Computed values

crystal  symmetry  case  theory  result  expt.
orthorhombic TaSi4C5  Imm2, orthorhombic  -  DFT-PBE  mass density 5.206 g cm⁻³; mean distance to the closest neighbouring atom 1.915 angstrom; cell parameter a 3.132 angstrom; b lattice parameter 16.07 angstrom; unit-cell edge length c 4.477 angstrom; mean bond length between the Ta site and its 4 nearest neighbours 2.108 angstrom  -
SnSi7  P3m1  -  DFT (r2SCAN)  mass density 3.014 g cm⁻³; mean distance to the closest neighbouring atom 2.386 angstrom; cell parameter a 3.922 angstrom; unit-cell edge length c 13.04 angstrom; mean bond length between the Sn site and its 4 nearest neighbours 2.522 angstrom  -
cubic LiBiHfTiO6  F-43m, cubic  -  DFT-PBEsol  mass density 7.256 g cm⁻³; mean distance to the closest neighbouring atom 2.107 angstrom; cell parameter a 7.898 angstrom; mean bond length between the Li site and its 12 nearest neighbours 2.793 angstrom  -
rhombohedral Ge2InSbSe5  R3m, rhombohedral  -  r2SCAN+rVV10  mass density 5.702 g cm⁻³; mean distance to the closest neighbouring atom 2.692 angstrom; cell parameter a 3.947 angstrom; unit-cell edge length c 50.30 angstrom; mean radius of the first coordination shell around the selenium site 2.832 angstrom  -
Cs4BiNbCl12  P-3m1  -  DFT-PBE  mass density 3.134 g cm⁻³; mean distance to the closest neighbouring atom 2.762 angstrom; cell parameter a 7.693 angstrom; unit-cell edge length c 13.01 angstrom; mean bond length between the Nb site and its 6 nearest neighbours 2.377 angstrom  -
tetragonal NbZrC2  P4/nmm, tetragonal  -  DFT-PBEsol  mass density 7.307 g cm⁻³; mean distance to the closest neighbouring atom 2.231 angstrom; cell parameter a 3.226 angstrom; unit-cell edge length c 9.093 angstrom; mean bond length between the Nb site and its 6 nearest neighbours 2.259 angstrom  -
rhombohedral Nb2CGe  R-3m, rhombohedral  -  DFT (r2SCAN)  mass density 7.701 g cm⁻³; mean distance to the closest neighbouring atom 2.341 angstrom; cell parameter a 3.225 angstrom; unit-cell edge length c 19.43 angstrom; mean bond length between the Ge site and its 6 nearest neighbours 2.795 angstrom  Nb2CGe (P63/mmc): density = 7.7 g/cm³ (theoretical density from lattice parameters)
Nb2Se5  P2/m  at 2 GPa  DFT-PBEsol  mass density 5.178 g cm⁻³; mean distance to the closest neighbouring atom 2.473 angstrom; minimum pair distance r_min around Nb sites 2.441 angstrom  -
cubic lanthanum aluminum oxide  -  uniaxial strain ε = -1% along [110]  DFT-PBE  mass density 6.446 g cm⁻³; mean distance to the closest neighbouring atom 2.055 angstrom; d_min(La–first shell) 2.669 angstrom; first-shell La bond distance (max.) 2.698 angstrom; average strain perpendicular to the loading direction 0.221 %  unstrained LaAlO3 (rhombohedral perovskite, R-3c): density = 6.51 g/cm³
K2CdF2Cl2  P4/mmm  -  r2SCAN+D3(BJ)  mass density 2.831 g cm⁻³; mean distance to the closest neighbouring atom 2.526 angstrom; cell parameter a 4.450 angstrom; unit-cell edge length c 8.872 angstrom; mean radius of the first coordination shell around the chlorine site 2.564 angstrom  -
B2 YZn  -  -  DFT-PBEsol  mass density 5.867 g cm⁻³; mean distance to the closest neighbouring atom 3.050 angstrom; cell parameter a 3.521 angstrom; mean bond length between the Y site and its 8 nearest neighbours 3.050 angstrom  a = 3.577 Å (CsCl type, 298 K)
GaBSb2  P3m1  -  DFT (LDA)  mass density 6.015 g cm⁻³; mean distance to the closest neighbouring atom 2.364 angstrom; cell parameter a 3.941 angstrom; unit-cell edge length c 6.651 angstrom; mean bond length between the B site and its 4 nearest neighbours 2.353 angstrom  -
trigonal GeSi2  P3m1, trigonal  -  DFT (r2SCAN)  mass density 3.412 g cm⁻³; mean distance to the closest neighbouring atom 2.375 angstrom; cell parameter a 3.879 angstrom; unit-cell edge length c 19.24 angstrom; mean bond length between the Ge site and its 4 nearest neighbours 2.399 angstrom  -
SiGeO4  Pmn21  -  DFT-PBE  mass density 5.134 g cm⁻³; mean distance to the closest neighbouring atom 1.828 angstrom; cell parameter a 2.800 angstrom; b lattice parameter 8.749 angstrom; unit-cell edge length c 4.349 angstrom; mean bond length between the Si site and its 6 nearest neighbours 1.817 angstrom  -
orthorhombic Sr2ZrSnO6  Amm2, orthorhombic  -  DFT-PBEsol  mass density 5.812 g cm⁻³; mean distance to the closest neighbouring atom 2.179 angstrom; cell parameter a 8.147 angstrom; b lattice parameter 5.805 angstrom; unit-cell edge length c 5.813 angstrom; mean bond length between the Sn site and its 4 nearest neighbours 2.030 angstrom  -
monoclinic MgZn5S6  Cm, monoclinic  -  DFT-PBE  mass density 3.635 g cm⁻³; mean distance to the closest neighbouring atom 2.364 angstrom; cell parameter a 14.37 angstrom; b lattice parameter 3.878 angstrom; unit-cell edge length c 9.248 angstrom; β (conventional cell) 105.5 °  -